DFT results

We ran r²SCAN molecular dynamics on one impact of a neutral 25 eV Ar atom on Si(100)-(2×1) surface with all dimers doubly occupied by Cl (one per dimer atom) (incident along the normal, aimed at a point 0.1 Å from the highest Si atom, on a line that passes 0.75 Å from Cl 1.9 Å above the top and 0.10 Å from Si at the top, slab at 0 K, depths below the host's highest atom, negative above it) (remark: one trajectory, not a mean) and found that its projectile depth in the 41.7 fs snapshot is -2.52 Å, its projectile depth in the 59.5 fs snapshot is -2.17 Å, its projectile depth in the 137.3 fs snapshot is -1.90 Å, its projectile depth in the 179.3 fs snapshot is -2.07 Å, its projectile depth in the 221.3 fs snapshot is -2.48 Å and its projectile depth in the 305.3 fs snapshot is -3.67 Å.
When one impact of a neutral 8 eV He atom on clean W(100) (target at 0 K, bombarded at normal incidence, line of incidence 0.81 Å from W in the surface plane and 1.67 Å from W 1.5 Å beneath it, depth zero at the highest host atom, negative on the vacuum side) is calculated with r²SCAN molecular dynamics (remark: one trajectory, not a mean), the projectile depth in the 0.7 fs snapshot is -3.42 Å, the projectile depth in the 4 fs snapshot is -2.77 Å, the projectile depth in the 7.3 fs snapshot is -2.12 Å, the projectile depth in the 10.7 fs snapshot is -1.47 Å, the projectile depth in the 14.6 fs snapshot is -0.94 Å and the projectile depth in the 15.3 fs snapshot is -0.91 Å.
We ran r²SCAN molecular dynamics on one impact of a neutral 6.8 eV Xe atom on clean Pt(111) (incidence angle 45° from the surface normal, impact parameters 0.70 and 1.57 Å to two top-layer Pt atoms, slab at 0 K, depth measured from the topmost host atom, positive inward) (remark: one trajectory, not a mean) and found that its projectile depth in the 1.3 fs snapshot is -4.27 Å, its projectile depth in the 24 fs snapshot is -3.76 Å, its projectile depth in the 44.4 fs snapshot is -3.30 Å, its projectile depth in the 64.9 fs snapshot is -2.84 Å, its projectile depth in the 85.8 fs snapshot is -2.39 Å and its projectile depth in the 108.1 fs snapshot is -1.98 Å.
When one impact of a neutral 5 eV Ar atom on (0001) face of graphite (incidence angle 60° from the surface normal, impact parameters 1.80 and 0.95 Å to two top-layer C atoms, slab at 0 K, depth measured from the topmost host atom, positive inward) is calculated with r²SCAN molecular dynamics (remark: one trajectory, not a mean), the projectile depth in the 72.8 fs snapshot is -2.26 Å, the projectile depth in the 88.4 fs snapshot is -2.37 Å, the projectile depth in the 104 fs snapshot is -2.57 Å, the projectile depth in the 119.6 fs snapshot is -2.82 Å, the projectile depth in the 150.7 fs snapshot is -3.34 Å and the projectile depth in the 166.3 fs snapshot is -3.61 Å.
We ran r²SCAN molecular dynamics on one impact of a neutral 25 eV H atom on fluorinated monoclinic HfO2(-111) with 18.3 × 10¹⁴ F atoms/cm² (incident along the normal, aimed at a point 0.1 Å from the highest Hf atom, on a line that passes 0.54 Å from F 1.8 Å above the top and 0.10 Å from Hf at the top, slab at 0 K, depths below the host's highest atom, negative above it) (remark: one trajectory, not a mean) and found that its projectile depth in the 16.7 fs snapshot is -4.03 Å.
When one impact of a neutral 35 eV Ar atom on restructured model of amorphous Si3N4 containing NH2 and NH (incident along the normal, aimed at a point 0.1 Å from the middle of the widest gap between the top atoms, on a line that passes 1.87 Å from H 2.1 Å below the top and 0.54 Å from N 3.1 Å below the top, slab at 0 K, at the moment of the greatest force on the projectile) is calculated with r²SCAN molecular dynamics (remark: the slab is thin for this impact; one trajectory, not a mean; a learned potential made the glass), the depth of the projectile relative to the highest host atom (positive below, negative above) is 1.98 Å.
We ran r²SCAN molecular dynamics on one impact of a neutral 15 eV Ar atom on rearranged form of amorphous SiO2 with F (incident along the normal, aimed at a point 0.1 Å from the middle of the widest gap between the top atoms, on a line that passes 1.84 Å from F 0.5 Å below the top and 1.56 Å from O 1.2 Å below the top, slab at 0 K, depths below the host's highest atom, negative above it) (remark: one trajectory, not a mean; a learned potential made the glass) and found that its projectile depth in the 522.5 fs snapshot is -1.50 Å.
We ran r²SCAN molecular dynamics on one impact of a neutral 5 eV H atom on clean Cu(111) (perpendicular impact on a slab at 0 K, lateral offsets of 0.71 and 1.90 Å from two uppermost Cu atoms, depth positive below the highest host atom and negative above) (remark: one trajectory, not a mean; leaves out the loss to the electrons, which may be larger) and found that its projectile depth in the 9.8 fs snapshot is -0.35 Å, its projectile depth in the 11.7 fs snapshot is -0.32 Å, its projectile depth in the 13.5 fs snapshot is -0.39 Å, its projectile depth in the 15.9 fs snapshot is -0.66 Å, its projectile depth in the 17.9 fs snapshot is -1.25 Å and its projectile depth in the 19.6 fs snapshot is -1.84 Å.